Calculated properties

| compound | symmetry | system | functional | remark | result |
|---|---|---|---|---|---|
| graphene (free-standing) with a divacancy whose 4 rim atoms are N instead of C, plus one C atom | - | - | HSE06-D3(BJ) on r²SCAN+rVV10 geometries | r2SCAN+rVV10 missed the one such barrier measured; only between two bound sites, not for getting free; leaving the opening costs more; changing places with one of the sheet's atoms may be far easier; partly strain, at r2SCAN+rVV10's lattice constant | energy barrier for passing through the sheet from the landing site 0.03 eV |
| Al4Sb3As | P-43m | Cd on Al's site, an ordered alloy | r²SCAN+rVV10 | - | no. of unpaired electrons for defect charge 0 1; no. of unpaired electrons for defect charge -1 0.0 |
| TiO2(101) (anatase), bare | - | reaction SiCl4 → SiCl3* + Cl* (dissociative adsorption), 1.16 nm² cell | r²SCAN+rVV10 | not checked against measurements | pre-reaction adsorption energy (negative = energetically favorable) -0.67 eV; reaction energy relative to the separated reactants -1.63 eV |
| beta-Ga2O3 | - | magnesium–silicon complex (Mg_Ga–Si_Ga), in its lowest form at each charge | HSEsol | not checked against measurements | defect relaxation volume for q = 0 -1.7 Å³; dE_f/dε for biaxial strain in the (001) plane, tension positive, q = 0 10 meV/%; dE_f/dε (uniaxial stress ∥ [100], tensile ε > 0, q = 0) -8 meV/% |
| SiHCl3 adsorbed on the mixed cobalt/silicon-terminated (100) face of CoSi already covered with 3.4 CH2CHCH2 species per square nanometer | - | 1.17 nm² cell | rev-vdW-DF2 | the layer rearranges into a higher form than its reference, and a lower one may exist | net atoms-in-molecules (AIM) charge of the adsorbate -0.41 e; adsorption-induced work function shift Δφ 0.57 eV; highest harmonic wavenumber of the adsorbate 1851 cm-1 |
| amorphous gallium-zinc oxide (2:1 Ga:Zn) | - | Ga atom (with a share of the trapped electrons; neighbours O at 1.88, 1.89 and 2.01 Å; nearest metal Zn at 2.39 Å; 3.34 Å from the defect) at interstitial H (charge -1; as a hydroxyl; nearest metals Ga at 2.5 Å, Zn at 2.6 Å, Ga at 2.7 Å, Zn at 2.7 Å and Zn at 2.9 Å) | DFT (r2SCAN) | a learned potential made the glass; metals trap two of the electrons; includes a lasting rearrangement of the glass | increase in s-electron count within the atomic sphere relative to the same atom without the defect 0.13 |
| AlN(0001) surface with three F atoms per four surface Al atoms | - | surface Al atom (bonded to 3 N and F; 1.8 Å below the adsorbate-free surface's top heavy atom) beside intact adsorbed acetic acid, coverage 1.00 per nm² | HSE06 ΔSCF on r²SCAN+rVV10 geometries | its lab check passed, but had no case like this; the slab has an unscreened polarization field; the slab's own field lowers the top's lines by roughly 0.55 eV against the substrate's; a bond of the surface opens | Al 2p3/2 relative binding energy (substrate line set to zero) 0.93 eV |
| fluorinated bixbyite In2O3(111), with 3.4 F per nm² | - | ligand transfer F* + Al(CH3)3 → CH3* + AlF(CH3)2, which hands CH3 to a top In atom (originally bonded to 3 O and 3 F; already with 1 CH3 in place of as many F), 1.78 nm² cell | ωB97M-V//r²SCAN+rVV10 | not checked against measurements; other bonds change too | E_rxn, isolated reactants to isolated products -0.19 eV; reaction energy from the separated reactants to the adsorbed products, before desorption -2.72 eV; E_des of the gaseous product 2.53 eV |